Simulation summary

## Ta$_5$Mo$_2$ intermetallic in C2/m, No. 12
r2SCAN results
400–700 nm absorption cross section per volume of a sphere in water in the small-particle limit: 12 μm²/μm³
700–1350 nm absorption cross section per volume of a sphere in water in the small-particle limit: 4.8 μm²/μm³

## calcium gold germanide CaAu$_{11}$Ge in C2/m, No. 12
r2SCAN results
400–700 nm absorption cross section per volume of a sphere in water in the small-particle limit: 24 μm²/μm³
700–1350 nm absorption cross section per volume of a sphere in water in the small-particle limit: 3.5 μm²/μm³

## Ca$_2$Pt$_4$AlSn$_3$ intermetallic in P$\bar{4}$m2, No. 115
r2SCAN results
400–700 nm absorption cross section per volume of a sphere in water in the small-particle limit: 30 μm²/μm³
700–1350 nm absorption cross section per volume of a sphere in water in the small-particle limit: 5.2 μm²/μm³

## LaCuAuIn intermetallic in F$\bar{4}$3m, No. 216
r2SCAN results
400–700 nm absorption cross section per volume of a sphere in water in the small-particle limit: 27 μm²/μm³
700–1350 nm absorption cross section per volume of a sphere in water in the small-particle limit: 3.4 μm²/μm³

## Zr4PdAs in P4/mcc
r2SCAN results
400–700 nm absorption cross section per volume of a sphere in water in the small-particle limit: 16 μm²/μm³
700–1350 nm absorption cross section per volume of a sphere in water in the small-particle limit: 4.7 μm²/μm³

## La3RhAl3Si2 in P-62m
r2SCAN results
400–700 nm absorption cross section per volume of a sphere in water in the small-particle limit: 11 μm²/μm³
700–1350 nm absorption cross section per volume of a sphere in water in the small-particle limit: 3.6 μm²/μm³

## SrAcZn$_2$ intermetallic in Fm$\bar{3}$m, No. 225
r2SCAN results
400–700 nm absorption cross section per volume of a sphere in water in the small-particle limit: 17 μm²/μm³
700–1350 nm absorption cross section per volume of a sphere in water in the small-particle limit: 5.8 μm²/μm³

## La$_3$Ni$_4$Zn$_4$ intermetallic in Immm, No. 71
r2SCAN results
400–700 nm absorption cross section per volume of a sphere in water in the small-particle limit: 16 μm²/μm³
700–1350 nm absorption cross section per volume of a sphere in water in the small-particle limit: 4.5 μm²/μm³